First-principles data

## amorphous InGaZnO4 with a low mass density of 5.53 g cm⁻³, O atom (neighbours Ga at 1.81 Å (which has 4 O), Zn at 1.99 Å (4 O), In at 2.06 Å (4 O); 1.8 Å from the defect) at an O vacancy (charge +2; the missing O was bonded to 3 In and 1 Ga; nearest metals Ga at 2.1 Å, In at 2.4 Å, In at 2.4 Å, In at 2.6 Å and In at 3.1 Å)
HSE06 ΔSCF on r2SCAN geometries results
remark: not checked against measurements; a learned potential made the glass; without the cell's charged background, about 0.2 eV higher per unit of positive charge
oxygen 1s core-level binding energy minus its mean value in the film without defects: 0.90 eV

## adsorbed H atom on suspended monolayer SnSe with the puckered, black-phosphorus-like structure
r2SCAN+rVV10+SOC results
remark: one charge is never the lowest in HSE06 (negative U); such values missed their lab check
donor level (+/0) above Ev: 0.70 eV
donor level (+/0) below Ec: 0.60 eV
CTL (+1/0) w.r.t. vacuum: -3.94 eV
acceptor level (0/-) above Ev: 0.59 eV
acceptor level (0/-) below Ec: 0.71 eV
CTL (0/-1) w.r.t. vacuum: -4.06 eV

## cubic Li2PtGa [F-43m]
LAK results
remark: not checked against measurements
ρ₀ × λ, isotropic constant electron mean free path: 8.59 ×10⁻¹⁶ Ω m²

## amorphous In-Ga-Zn oxide (In:Ga:Zn = 4:2:3), O atom (bonded to 2 In, 1 Ga and 1 Zn; to 2 In and 1 Zn without the defect; 2.78 Å from the defect) at an O vacancy (charge 0; the missing O was bonded to 2 In and 1 Ga; nearest metals Ga at 1.4 Å, In at 1.8 Å, In at 2.3 Å, Zn at 2.7 Å and Zn at 3.4 Å)
DFT (r2SCAN) results
remark: not checked against measurements; a learned potential made the glass; with the core hole its sign may differ
initial-state O 1s binding energy relative to the average for oxygen in the defect-free film: -0.04 eV
initial-state ΔBE(O 1s) vs. the same atom without the defect: 0.10 eV

## CHCCHCC/RhAl(110) with mixed Al/Rh termination
rev-vdW-DF2 results
net Bader charge of the adsorbate: -1.51 e
ΔΦ upon adsorption (1 adsorbate per 1.01 nm²): -0.46 eV
highest harmonic vibrational frequency of the adsorbate: 3033 cm^-1

## cubic SiC [F-43m], γ-line for a rigid shift of 1/2[1-10] on the (111) plane, shuffle-set slip, in-plane biaxial strain of +2% (positive = tensile)
DFT (r2SCAN) results
remark: not checked against measurements
unstable stacking fault energy γ_usf with in-plane relaxation also allowed: 3881 mJ/m²
normalized displacement at the GSFE curve maximum, with sideways relaxation also allowed: 0.5

## amorphous Ta2O5 film surface with an areal OH density of 4.7/nm², reaction MoCl5 → MoCl4* + Cl* at a full inhibitor layer of (dimethylamino)trimethylsilane (bound by SiMe3(NMe2) + H* → SiC3H9* + C2H7N; 3.9 per nm²), less one molecule per cell,, 1.27 nm² of surface per supercell
optB88-vdW//r2SCAN+rVV10 results
remark: not checked against measurements; a higher saddle may lie on the way; an unconfirmed saddle; one patch of a glass that a learned potential made; the slab has a lower form
transition-state energy relative to the separated reactants: 0.04 eV
activation energy Ea referenced to the adsorbed state: 0.72 eV

## ionizing electron–InCl(OH)2 collision in the gas phase that yields the InCl(OH) cation, a neutral OH fragment and 2 free electrons
CCSD(T)//ωB97X-D3(BJ) results
remark: not checked against measurements
thermodynamic threshold (T = 0 K): 11.51 eV

## reaction C6F12O(g) + e⁻ → CF3CFC(O)CF2CF3⁺(g, rearranged) + CF3(g) + 2e⁻, parent molecule: perfluoro(2-methyl-3-pentanone)
r2SCAN-D4//ωB97X-D3(BJ) results
thermodynamic threshold (T = 0 K): 12.67 eV

## orthorhombic TiSi2 [Fddd], C54 structure, b < a < c, uniaxial strain perpendicular to (001), in-plane lattice parameters fixed
RPBE results
remark: past the first instability in r2SCAN
tensile Cauchy stress σ at a strain of 12%: 25.1 GPa
tensile Cauchy stress σ at a strain of 15%: 26.7 GPa
tensile Cauchy stress σ at a strain of 18%: 27.8 GPa
tensile Cauchy stress σ at a strain of 21%: 28.4 GPa
tensile Cauchy stress σ at a strain of 24%: 28.4 GPa
tensile Cauchy stress σ at a strain of 27%: 27.8 GPa

## MoCl5 adsorbed on Mo(110) already carrying 6.2 O adatoms per square nanometre, slab area 1.12 × 10⁻¹⁴ cm² per cell
rev-vdW-DF2 results
remark: this method missed its lab check on clean surfaces; the layer rearranges into a higher form than its reference, and a lower one may exist; it may split as it lands
energy of adsorption (negative = exothermic): -5.29 eV

## gaseous Me2S2, name: dimethyl disulfide
B2GP-PLYP-D3(BJ)//ωB97X-D3(BJ) results
remark: not checked against measurements
E(neutral) − E(anion) at the anion's equilibrium geometry: 1.72 eV

## aqueous half-reaction [CeF4(H2O)4] + e⁻ ⇌ [CeF4(H2O)2]⁻ + 2 H2O
r2SCAN-D4/SMD//B3LYP-D4 with no outer waters and a literature proton hydration energy results
remark: the same calculation in ωB97M-V/SMD missed its lab check; the method's mean absolute error on like measurements is 0.26 V; Ce's f orbital was held fixed, which can move it by several kJ/mol
standard half-cell reduction potential versus SHE: -0.33 V

## polar orthorhombic (Pca21) ZrO2 with Ce on 6.25% of the cation sites, (001) film at 0% biaxial strain, one quasi-random Zr30Ce2O64 cell, uniform polarization reversal through the tetragonal structure
DFT (PBEsol) results
remark: the same calculation in r2SCAN+rVV10 missed its lab check; real films switch at far lower fields
forward intrinsic coercive field (maximum-slope estimate from the switching path): 8.4 MV/cm
intrinsic coercive field for backward switching, from the steepest slope of the energy path: 8.2 MV/cm

## isolated MgO(210) slab of 19 cation planes built from the B1 (Fm-3m) phase, unpassivated
r2SCAN+rVV10 results
remark: not checked against measurements; the k-mesh can miss a band edge
ionisation energy I (mean of top and bottom faces): 5.61 eV
mean of the top- and bottom-surface EAs: 1.73 eV
calculated electronic band gap (counting any surface states): 3.9 eV

## first transition state in the aqueous cleavage of the Si-Ge bond of Si(OSiH3)3-GeH3 (a cluster model of SiGe under its native oxide) by HF2⁻, 3 further explicit waters, etchant at 1 mol/L, associative path; at this point: Si-F forms
B3LYP-D4/C-PCM results
d(Si–Ge) for the bond to the leaving group: 2.371 angstrom
imaginary frequency magnitude: 80 cm^-1
Si···F distance for the bond being formed: 2.251 angstrom
attack angle relative to the bond to the leaving group: 77 degrees